Relaxed structures from a DFT study of SiHI2 adsorbed on Si-terminated TaSi2(10-12) precovered with 3.9 N(CH3)2 per nm²

They can include metastable forms and reference structures, such as a clean host or a free molecule. Learned potentials proposed many of the starting structures, and made any amorphous part.

A slab (C12H37I2N6Si61Ta27), relaxed in rev-vdW-DF2 with the first 45 atoms held:
145
Lattice="14.3049 0 0 -4.6427 10.6756 0 0 0 25" pbc="T T F"
Si 10.787 1.638 6
Si 6.519 2.264 6.038
Si -0.298 5.197 6
Si 9.74 5.822 6.038
Si 2.923 8.755 6
Si -1.344 9.381 6.038
Si 13.721 0.529 6.488
Si 2.636 4.087 6.488
Si 5.857 7.646 6.488
Ta 8.317 0.564 6.88
Si 4.068 1.101 6.86
Ta 11.538 4.123 6.88
Si 7.289 4.66 6.86
Ta 0.454 7.681 6.88
Si 10.509 8.218 6.86
Ta 0.257 3.004 7.31
Ta 3.478 6.563 7.31
Ta 6.698 10.121 7.31
Ta 1.67 0.107 7.74
Ta 4.891 3.665 7.74
Ta 8.112 7.224 7.74
Si 9.069 3.049 7.759
Si -2.015 6.607 7.759
Si 1.205 10.166 7.759
Si 12.182 1.921 8.132
Si 1.098 5.48 8.132
Si 4.319 9.038 8.132
Si 6.761 2.045 8.581
Si 2.493 2.671 8.62
Si 9.981 5.604 8.581
Si 5.714 6.229 8.62
Si -1.103 9.162 8.581
Si 8.935 9.788 8.62
Si 9.695 0.936 9.069
Si -1.389 4.494 9.069
Si 1.831 8.053 9.069
Si 0.042 1.508 9.442
Si 3.263 5.067 9.442
Si 6.483 8.625 9.442
Ta 4.291 0.971 9.461
Ta 7.512 4.53 9.461
Ta 10.733 8.088 9.461
Ta 10.536 3.411 9.891
Ta -0.548 6.97 9.891
Ta 2.672 10.528 9.891
Ta 11.946 0.509 10.273
Ta 0.878 4.076 10.278
Si 8.266 7.012 10.332
Ta 4.075 7.631 10.27
Si -2.823 10.551 10.323
Si 5.076 3.458 10.352
Si 8.159 2.326 10.719
Si 11.381 5.887 10.673
Si 0.298 9.45 10.7
Si 12.798 3.084 11.139
Si 5.888 5.991 11.224
Si 1.677 6.626 11.152
Si 9.126 9.566 11.234
Si 4.923 10.196 11.179
Si 2.659 2.436 11.27
Si -2.187 8.458 11.727
Si 5.639 1.385 11.816
Si 8.832 4.952 11.758
Ta 0.244 1.413 12.019
Ta 3.466 4.973 12.013
Ta 6.706 8.499 11.981
Si 10.437 1.821 12.131
Si -0.721 5.445 12.146
Si 2.577 8.927 12.109
Ta 3.32 0.221 12.431
Ta 6.525 3.818 12.54
Ta 9.75 7.361 12.474
Ta 11.144 4.386 12.719
Si 12.209 0.23 12.889
Ta 7.954 0.834 12.862
Si 1.058 3.954 12.89
Si 4.349 7.368 12.863
Ta 0.082 7.929 12.863
Si 4.092 2.778 13.216
Si -3.711 9.836 13.168
Si 7.437 6.384 13.332
Si 8.993 3.179 13.479
Si -2.302 6.715 13.509
Si 1.079 10.211 13.451
Si 12.746 2.609 13.777
Si 1.976 6.387 13.805
Si 4.87 9.601 13.804
N 3.448 1.558 14.46
H 1.369 2.048 14.534
N 8.763 6.906 14.592
N -1.188 7.299 14.829
H 7.871 8.835 14.774
H 5.426 1.107 15.121
H 9.644 5.03 15.104
H -0.556 5.275 15.097
H -1.943 9.26 15.091
C 2.19 1.765 15.198
C 8.507 8.149 15.349
Si 8.013 1.469 15.353
N 5.292 9.162 15.449
H 13.991 0.534 15.461
C 4.401 1.143 15.51
N 12.8 2.269 15.5
H 3.32 4.441 15.465
N 2.325 6.285 15.519
H 4.518 7.201 15.46
I 6.513 3.832 15.572
C 9.409 5.999 15.56
H 9.469 8.65 15.551
H 1.927 0.814 15.687
C -0.868 6.139 15.7
C -1.601 8.414 15.701
H 10.71 0.409 15.829
H 6.248 7.278 15.846
H 4.129 0.153 15.896
H 11.477 3.852 15.899
H 10.349 6.456 15.915
H 1.454 8.171 15.867
H 2.31 2.537 15.976
C 5.284 7.806 15.964
H 9.142 2.116 16.112
C 13.56 1.241 16.184
C 2.951 5.172 16.198
H 4.396 1.86 16.347
H -1.764 5.862 16.281
H 8.028 7.914 16.314
H -0.744 8.732 16.317
C 5.932 10.118 16.338
C 12.052 3.089 16.44
H 8.749 5.838 16.43
H -0.072 6.398 16.402
C 2.023 7.399 16.405
H -2.419 8.103 16.379
H 6.93 9.761 16.645
H 0.07 1.681 16.79
H 3.813 5.5 16.81
H 2.937 7.877 16.787
H 12.912 0.678 16.878
H 2.238 4.666 16.881
H 11.339 2.471 17.02
H 5.047 7.822 17.044
H 12.728 3.587 17.162
H 1.443 7.074 17.291
H 5.335 10.283 17.253
I 7.09 0.278 17.497

A slab (C12H37I2N6Si61Ta27), relaxed in rev-vdW-DF2 with the first 45 atoms held:
145
Lattice="14.3049 0 0 -4.6427 10.6756 0 0 0 25" pbc="T T F"
Si 10.787 1.638 6
Si 6.519 2.264 6.038
Si -0.298 5.197 6
Si 9.74 5.822 6.038
Si 2.923 8.755 6
Si -1.344 9.381 6.038
Si 13.721 0.529 6.488
Si 2.636 4.087 6.488
Si 5.857 7.646 6.488
Ta 8.317 0.564 6.88
Si 4.068 1.101 6.86
Ta 11.538 4.123 6.88
Si 7.289 4.66 6.86
Ta 0.454 7.681 6.88
Si 10.509 8.218 6.86
Ta 0.257 3.004 7.31
Ta 3.478 6.563 7.31
Ta 6.698 10.121 7.31
Ta 1.67 0.107 7.74
Ta 4.891 3.665 7.74
Ta 8.112 7.224 7.74
Si 9.069 3.049 7.759
Si -2.015 6.607 7.759
Si 1.205 10.166 7.759
Si 12.182 1.921 8.132
Si 1.098 5.48 8.132
Si 4.319 9.038 8.132
Si 6.761 2.045 8.581
Si 2.493 2.671 8.62
Si 9.981 5.604 8.581
Si 5.714 6.229 8.62
Si -1.103 9.162 8.581
Si 8.935 9.788 8.62
Si 9.695 0.936 9.069
Si -1.389 4.494 9.069
Si 1.831 8.053 9.069
Si 0.042 1.508 9.442
Si 3.263 5.067 9.442
Si 6.483 8.625 9.442
Ta 4.291 0.971 9.461
Ta 7.512 4.53 9.461
Ta 10.733 8.088 9.461
Ta 10.536 3.411 9.891
Ta -0.548 6.97 9.891
Ta 2.672 10.528 9.891
Ta 11.962 0.518 10.287
Si 5.064 3.455 10.339
Ta 0.863 4.062 10.256
Si 8.262 6.998 10.326
Ta 4.088 7.629 10.277
Si -2.792 10.576 10.345
Si 8.156 2.325 10.682
Si 11.378 5.894 10.687
Si 0.314 9.445 10.702
Si 12.759 3.074 11.14
Si 1.708 6.629 11.112
Si 5.904 6.002 11.239
Si 4.931 10.211 11.158
Si 2.683 2.441 11.323
Si 9.105 9.553 11.261
Si 8.896 4.913 11.723
Si 5.564 1.428 11.829
Si -2.229 8.511 11.794
Ta 0.23 1.419 11.982
Ta 3.484 4.908 12.02
Ta 6.688 8.53 12.022
Si -0.685 5.409 12.068
Si 2.57 8.971 12.124
Si 10.37 1.891 12.161
Ta 9.78 7.347 12.433
Ta 3.298 0.229 12.517
Ta 6.545 3.819 12.492
Ta 7.911 0.845 12.744
Si 1.035 3.88 12.834
Ta 11.168 4.398 12.842
Si 12.15 0.375 12.905
Si 4.335 7.406 12.879
Ta 0.094 7.961 12.87
Si 7.378 6.287 13.167
Si -3.801 9.909 13.217
Si 8.814 3.191 13.506
Si -2.125 6.671 13.485
Si 1.106 10.295 13.489
Si 4.254 2.869 13.551
Si 1.852 6.2 13.554
Si 13.007 2.796 13.767
Si 4.854 9.73 13.812
N 3.369 1.54 14.545
H 1.391 2.359 14.48
N 9.932 8.686 14.494
N 5.648 3.466 14.675
H 7.835 9.072 14.659
N 9.927 3.82 14.817
H 4.66 5.35 14.794
H 9.219 5.805 15.024
H -2.304 8.575 15.043
H 6.778 1.728 15.204
H 10.558 1.809 15.16
C 2.106 1.953 15.195
C 8.676 8.73 15.27
H 5.114 0.629 15.435
C 5.293 4.698 15.407
H 6.052 7.565 15.361
Si 0.775 8.096 15.362
H 13.579 0.559 15.507
N -0.973 2.623 15.486
C -3.301 8.503 15.501
N 5.001 9.38 15.521
C 6.482 2.7 15.622
H 8.45 7.716 15.637
C 4.081 0.902 15.681
H 1.647 1.063 15.653
C 10.273 2.706 15.729
H -0.987 4.718 15.746
C 9.585 4.985 15.653
H 6.219 5.251 15.655
H 7.4 3.275 15.826
H 1.921 8.966 15.802
H 8.499 0.395 16.01
H 2.296 2.704 15.984
H 10.91 7.527 16.003
H -1.097 10.66 15.963
C 5.582 8.197 16.127
H 8.782 9.387 16.149
C 13.392 1.379 16.21
H 10.491 5.32 16.187
C -0.88 3.796 16.339
H 4.763 4.45 16.344
H -3.37 9.29 16.273
H 9.403 2.463 16.363
H 11.101 3.003 16.38
H 8.813 4.727 16.403
I 2.137 5.948 16.354
C 4.365 10.235 16.509
H 4.09 1.573 16.558
H 5.962 2.558 16.584
H 4.806 7.601 16.643
H 12.446 1.156 16.75
H 0.097 3.829 16.85
H 6.349 8.473 16.877
H -0.103 1.389 16.965
H 12.648 3.806 17.131
H 3.609 9.67 17.089
H 5.109 10.638 17.225
I -0.573 8.321 17.597

A slab (C12H37I2N6Si61Ta27), relaxed in rev-vdW-DF2 with the first 45 atoms held:
145
Lattice="14.3049 0 0 -4.6427 10.6756 0 0 0 25" pbc="T T F"
Si 10.787 1.638 6
Si 6.519 2.264 6.038
Si -0.298 5.197 6
Si 9.74 5.822 6.038
Si 2.923 8.755 6
Si -1.344 9.381 6.038
Si 13.721 0.529 6.488
Si 2.636 4.087 6.488
Si 5.857 7.646 6.488
Ta 8.317 0.564 6.88
Si 4.068 1.101 6.86
Ta 11.538 4.123 6.88
Si 7.289 4.66 6.86
Ta 0.454 7.681 6.88
Si 10.509 8.218 6.86
Ta 0.257 3.004 7.31
Ta 3.478 6.563 7.31
Ta 6.698 10.121 7.31
Ta 1.67 0.107 7.74
Ta 4.891 3.665 7.74
Ta 8.112 7.224 7.74
Si 9.069 3.049 7.759
Si -2.015 6.607 7.759
Si 1.205 10.166 7.759
Si 12.182 1.921 8.132
Si 1.098 5.48 8.132
Si 4.319 9.038 8.132
Si 6.761 2.045 8.581
Si 2.493 2.671 8.62
Si 9.981 5.604 8.581
Si 5.714 6.229 8.62
Si -1.103 9.162 8.581
Si 8.935 9.788 8.62
Si 9.695 0.936 9.069
Si -1.389 4.494 9.069
Si 1.831 8.053 9.069
Si 0.042 1.508 9.442
Si 3.263 5.067 9.442
Si 6.483 8.625 9.442
Ta 4.291 0.971 9.461
Ta 7.512 4.53 9.461
Ta 10.733 8.088 9.461
Ta 10.536 3.411 9.891
Ta -0.548 6.97 9.891
Ta 2.672 10.528 9.891
Ta 11.937 0.529 10.295
Si 5.028 3.434 10.312
Ta 0.866 4.074 10.315
Si 8.261 7.028 10.303
Ta 4.085 7.639 10.293
Si -2.795 10.577 10.332
Si 8.192 2.297 10.706
Si 11.386 5.892 10.688
Si 0.315 9.434 10.734
Si 12.804 3.109 11.207
Si 1.714 6.673 11.175
Si 9.131 9.597 11.187
Si 4.911 10.207 11.164
Si 2.701 2.44 11.251
Si 5.921 6.038 11.3
Si 5.723 1.336 11.686
Si 8.875 4.967 11.677
Si -2.197 8.482 11.694
Ta 0.274 1.438 12.042
Ta 3.527 4.959 11.99
Ta 6.738 8.564 11.99
Si -0.735 5.47 12.136
Si 10.367 1.958 12.182
Si 2.578 8.995 12.196
Ta 6.543 3.781 12.322
Ta 9.764 7.385 12.338
Ta 3.368 0.19 12.458
Ta 11.126 4.472 12.809
Si 12.152 0.376 12.902
Ta 8.003 0.925 12.928
Si 4.429 7.392 12.896
Ta 0.036 8.038 12.954
Si -3.829 9.815 13.177
Si 4.111 2.68 13.315
Si 1.516 3.379 13.323
Si 1.376 5.705 13.337
Si 7.487 6.332 13.288
Si -2.297 6.804 13.522
Si 8.812 3.373 13.64
Si 1.149 10.421 13.603
Si 12.804 2.699 13.843
Si 5.136 9.827 13.793
H 3.154 0.225 14.394
N 2.679 3.016 14.803
N 1.038 6.791 14.756
H 2.819 7.938 14.816
Si -1.083 9.395 14.841
N 8.581 2.125 14.967
H 5.699 4.753 14.982
H 3.519 4.958 14.996
N 7.375 6.02 15.008
H 1.599 1.224 15.155
H 10.647 1.675 15.161
H -0.658 5.596 15.218
H 6.543 2.597 15.314
H 7.373 8.867 15.345
H 13.619 0.377 15.434
H 9.163 7.065 15.39
C 2.12 7.448 15.503
N 5.356 9.471 15.493
N 13.023 2.399 15.561
C 3.157 4.138 15.632
C 6.195 5.475 15.648
C 2.13 2 15.719
C 0.093 6.209 15.732
C 9.79 1.941 15.787
C 7.447 2.334 15.88
H 5.449 6.261 15.891
C 8.488 6.348 15.884
H 3.378 9.988 16.012
H 12.213 4.281 16.073
H 9.098 5.456 16.13
H 2.678 6.718 16.115
C 6.569 8.954 16.089
C 13.312 1.122 16.181
H 1.689 8.202 16.174
H 2.924 1.551 16.332
H 10.012 2.887 16.311
H 3.985 3.79 16.273
H 2.347 4.501 16.283
H -0.418 7.008 16.294
H 7.244 1.411 16.441
H 1.404 2.494 16.386
H 9.636 1.161 16.541
H 0.634 5.573 16.455
H 6.391 7.965 16.541
I -3.09 8.895 16.478
C 4.28 9.548 16.46
H 7.684 3.138 16.602
C 12.675 3.405 16.553
H 6.456 4.953 16.582
H 12.415 0.744 16.706
H 8.139 6.798 16.83
H -0.189 1.202 16.935
H 4.028 8.543 16.851
H 6.914 9.618 16.905
I 0.292 10.404 16.882
H -0.738 3.733 17.122
H 11.957 2.997 17.288
H 4.57 10.155 17.341

A slab (C12H36N6Si60Ta27), relaxed in rev-vdW-DF2 with the first 45 atoms held:
141
Lattice="14.3049 0 0 -4.6427 10.6756 0 0 0 25" pbc="T T F"
Si 10.787 1.638 6
Si 6.519 2.264 6.038
Si -0.298 5.197 6
Si 9.74 5.822 6.038
Si 2.923 8.755 6
Si -1.344 9.381 6.038
Si 13.721 0.529 6.488
Si 2.636 4.087 6.488
Si 5.857 7.646 6.488
Ta 8.317 0.564 6.88
Si 4.068 1.101 6.86
Ta 11.538 4.123 6.88
Si 7.289 4.66 6.86
Ta 0.454 7.681 6.88
Si 10.509 8.218 6.86
Ta 0.257 3.004 7.31
Ta 3.478 6.563 7.31
Ta 6.698 10.121 7.31
Ta 1.67 0.107 7.74
Ta 4.891 3.665 7.74
Ta 8.112 7.224 7.74
Si 9.069 3.049 7.759
Si -2.015 6.607 7.759
Si 1.205 10.166 7.759
Si 12.182 1.921 8.132
Si 1.098 5.48 8.132
Si 4.319 9.038 8.132
Si 6.761 2.045 8.581
Si 2.493 2.671 8.62
Si 9.981 5.604 8.581
Si 5.714 6.229 8.62
Si -1.103 9.162 8.581
Si 8.935 9.788 8.62
Si 9.695 0.936 9.069
Si -1.389 4.494 9.069
Si 1.831 8.053 9.069
Si 0.042 1.508 9.442
Si 3.263 5.067 9.442
Si 6.483 8.625 9.442
Ta 4.291 0.971 9.461
Ta 7.512 4.53 9.461
Ta 10.733 8.088 9.461
Ta 10.536 3.411 9.891
Ta -0.548 6.97 9.891
Ta 2.672 10.528 9.891
Ta 11.951 0.502 10.27
Si 5.06 3.451 10.327
Ta 0.878 4.073 10.285
Si 8.272 7.009 10.343
Ta 4.076 7.635 10.27
Si -2.813 10.555 10.334
Si 8.165 2.332 10.675
Si 11.387 5.886 10.694
Si 0.299 9.447 10.701
Si 4.93 10.194 11.144
Si 12.79 3.082 11.158
Si 5.89 6.015 11.241
Si 1.685 6.641 11.151
Si 9.121 9.553 11.247
Si 2.661 2.438 11.3
Si -2.184 8.462 11.731
Si 5.624 1.367 11.788
Si 8.848 4.936 11.751
Ta 0.245 1.407 12.022
Ta 3.484 4.987 12.005
Ta 6.699 8.5 12.02
Si 2.557 8.95 12.117
Si 10.411 1.84 12.175
Si -0.706 5.448 12.157
Ta 3.344 0.219 12.448
Ta 6.547 3.799 12.421
Ta 9.744 7.348 12.498
Ta 7.929 0.858 12.741
Ta 11.144 4.385 12.749
Si 12.182 0.239 12.88
Si 1.082 3.937 12.9
Si 4.35 7.418 12.885
Ta 0.092 7.948 12.857
Si 4.147 2.799 13.202
Si -3.709 9.834 13.177
Si 7.418 6.298 13.373
Si 8.868 3.166 13.525
Si -2.282 6.724 13.525
Si 1.129 10.239 13.534
Si 12.724 2.574 13.775
Si 2.008 6.408 13.776
Si 4.887 9.769 13.79
N 3.587 1.675 14.555
H 1.475 1.958 14.608
N 8.8 6.838 14.592
N -1.162 7.348 14.838
H 7.919 8.763 14.841
H 9.72 4.96 15.021
H -0.498 5.342 15.142
H -1.933 9.313 15.07
H 5.643 1.532 15.154
H 13.915 0.404 15.342
C 2.321 1.85 15.292
H 3.589 4.555 15.321
C 8.543 8.048 15.394
N 12.805 2.187 15.487
C 9.408 5.881 15.532
N 2.435 6.298 15.474
N 4.967 9.644 15.539
C 4.636 1.516 15.592
H 9.506 8.537 15.624
H 8.68 0.853 15.72
C -0.803 6.218 15.73
H 5.891 7.767 15.73
C -1.58 8.478 15.689
H 2.152 0.954 15.915
H 1.415 8.091 15.884
H 2.358 2.734 15.955
H 11.648 3.874 15.951
C 3.457 5.413 15.994
H 10.298 6.335 16.005
H 4.498 0.563 16.13
C 13.382 1.004 16.093
H 4.444 5.911 16.079
H 4.567 2.346 16.321
H 8.685 5.611 16.326
H -1.677 5.945 16.349
C 2.197 7.455 16.324
H 8.051 7.774 16.341
C 5.59 8.623 16.35
H -0.719 8.823 16.286
C 9.11 0.064 16.355
H 0.017 6.502 16.398
H 3.097 8.083 16.418
H -2.387 8.172 16.383
C 12.109 3.015 16.457
H 12.597 0.368 16.55
H -0.208 1.276 16.894
H 6.478 9.019 16.878
H 9.924 0.51 16.961
H 11.307 2.445 16.965
H 3.177 5.04 16.999
H 4.896 8.258 17.131
H 3.683 10.386 17.053
H 12.803 3.388 17.236
H 1.885 7.143 17.341
